Compound & Space group & Case & Theory & Remark & Result \\
\hline
B on N's site beside a vacancy of N in free-standing monolayer h-BN & - & - & rev-vdW-DF2 & depends on the cell's size; not checked against measurements & formation energy when neutral (from α-B and N2 gas) 12.65 eV; formation energy when neutral (B-rich) 7.55 eV; formation energy when neutral (N-rich) 15.20 eV \\
polar Pca2₁ phase of Hf0.5Zr0.5O2 with 6.25 cat.% Dy and compensating vacancies on 1.56% of O sites & - & zero stress, single Hf15Zr15Dy2O63 SQS, homogeneous polarization switching via Pbcm, O ions crossing the cation planes & DFT-PBEsol & the same calculation in r2SCAN+rVV10 missed its lab check; real films switch at far lower fields & intrinsic coercive field from the path's steepest slope (forward) 17.5 MV/cm; intrinsic coercive field from the path's steepest slope (backward) 16.5 MV/cm \\
amorphous In-Ga-Zn-O (In:Ga:Zn = 3:2:1) & - & Ga atom (bonded to 4 O; 2.84 Å from the defect) at an O vacancy holding two H (charge 0; as two H on metals; the missing O was bonded to 2 In and 1 Zn; nearest metals In at 2.0 Å, Zn at 2.3 Å, In at 2.4 Å, Ga at 2.8 Å and Ga at 3.4 Å) & DFT (r2SCAN) & such values missed their lab check; a learned potential made the glass & quadrupole coupling C_Q of ⁷¹Ga -17.8 MHz; field-gradient asymmetry η 0.34 \\
layered hexagonal phase of GaN with a dysprosium cation fraction of 8.33%, constrained to stay flat & - & fully relaxed, single Ga44Dy4N48 SQS & DFT (LDA) & not checked against measurements & energy relative to the wurtzite phase 410.1 meV per formula unit \\
the gas-phase dissociation CH3OO⁺ → O2⁺ + CH3 & - & parent molecule: methylperoxyl radical & ωB97M-V//ωB97X-D3(BJ) & not checked against measurements; the ion is at best metastable & dissociation energy at 0 K 3.46 eV \\
W (110), bare & - & isopropoxodimethylaluminium adsorbed on a full inhibitor layer of butanethiol (bound by BuSH → C4H9* + S* + ½ H2; 2.7 per nm²), less one molecule per cell,, 1.48 nm² of surface per supercell & r²SCAN+rVV10 & not checked against measurements & molecular adsorption energy (negative if bound) -2.41 eV \\
Y2O3(111) (bixbyite, hydroxylated, 3.1 bridging OH/nm²) & - & band of the bend of OH bonded to three Y (the higher in wavenumber of 2 such; 6 modes per cell), computational cell 1.9 nm² in area & DFT-PBEsol & such values missed their lab check in r2SCAN+rVV10 & harmonic wavenumber (intensity-weighted mean) 570 cm-1 \\
SnNi4Sc & F-43m & r2SCAN-relaxed structure & r²SCAN + SOC + Boltzmann transport with a constant relaxation time & the same calculation in r2SCAN missed its lab check on Hall coefficients for a constant mean free path & ordinary weak-field Hall coefficient at 295 K (negative if electron-like) 2.32 ×10⁻¹⁰ m³/C \\
reaction Co(acac)2(g) + 2/3 Si3H8(g) → CoSi2(s) + 2 CH3CCH(g) + 2 HCHO(g) + 2 CO(g) + 11/3 H2(g) & - & acac: acetylacetonate & ωB97M-V with measured sublimation enthalpies and rev-vdW-DF2's formation energy of the solid & this method missed its lab check & reaction enthalpy at 298 K 5.40 eV \\
HfZrO4 & Pc & Cu on Hf's site, polar orthorhombic phase, Hf and Zr in alternate (001) planes, charge -1, spin 1, about C1 symmetry, nucleus: O with 1 Cu at 2.07 Å, 2 Zr at 2.14 to 2.28 Å and 1 Hf at 2.25 Å, 2.07 Å from the atom with the most spin & PBEsol on HSE06 geometries & - & isotropic ¹⁷O hyperfine coupling a -19.5 MHz; axial ¹⁷O hyperfine coupling b (A∥ = a + 2b) -10.8 MHz; quadrupole coupling eQVzz/h of ¹⁷O -2.84 MHz; net spin on the atom (in its Voronoi cell) 0.134 electrons \\
V_Si near the interface of a pseudomorphic Si0.5Ge0.5 epilayer on Si(001) & - & 2.0 Å deep on the Si side of interface 1, 4 Si bonds at the site & TASK & one site in one model; shallow levels aren't counted; a nearby site is lower; a lower state of another sort isn't counted & stable charge with the Fermi level at the VBM of Si0.5Ge0.5 0.00 e; stable charge with the Fermi level at the CBM of Si0.5Ge0.5 -2 e \\
pseudomorphic Nb overlayer on bare TiN(111)-Ti & - & 3 monolayers & r²SCAN+rVV10 & the slab's magnetism may be an artefact & work function 4.65 eV; shortest distance from the first layer to substrate Ti 2.84 Å; Bader charge per atom of the first layer -0.32 e; magnitude of the top layer's Hirshfeld spin moment per atom 0.00 μB; top layer's d-band centre relative to the Fermi level 0.92 eV \\
gas-phase dissociative ionization e⁻ + GeH3(OiPr) → GeH2(OiPr) + H⁺ + 2 e⁻ & - & - & r²SCAN-D4//ωB97X-D3(BJ) & not checked against measurements & thermochemical threshold energy at 0 K 16.94 eV \\
monoclinic As2Se3 & P21/c & Sn on Se's site, on the 4e site with 2 As neighbours at a mean 2.41 Å & r²SCAN+rVV10 & - & Bader charge of the Sn atom (defect charge +2) 0.97 e; Bader charge of the Sn atom (defect charge +1) 0.81 e; Bader charge of the Sn atom (defect charge 0) 0.72 e; Bader charge of the Sn atom (defect charge -1) 0.66 e; Bader charge of the Sn atom (defect charge -2) 0.59 e \\
K4P3 & Cmcm & r²SCAN geometry, a < b < c setting & HSE06 + Boltzmann transport with a constant mean free path & the same calculation in r2SCAN missed its lab check; without dispersion, so weakly bound layers or chains may lie too far apart; a component's sign depends on the scattering that is assumed; so anisotropic that a polycrystal's value can lie far from the mean; numerically unsure, as it hardly conducts in one direction & ordinary weak-field Hall coefficient at 295 K (negative if electron-like) (field along a) 134 ×10⁻¹⁰ m³/C; ordinary weak-field Hall coefficient at 295 K (negative if electron-like) (field along b) -0.832 ×10⁻¹⁰ m³/C; ordinary weak-field Hall coefficient at 295 K (negative if electron-like) (field along c) -4.14 ×10⁻¹⁰ m³/C; ordinary weak-field Hall coefficient at 295 K (negative if electron-like) (averaged over directions) 43.2 ×10⁻¹⁰ m³/C \\
MoOBr3(ads) → MoBr3(ads) + O(ads) on Si-terminated Mo3Si(110) & - & - & RPBE//rev-vdW-DF2 & - & activation barrier from the adsorbed reactant 0.73 eV \\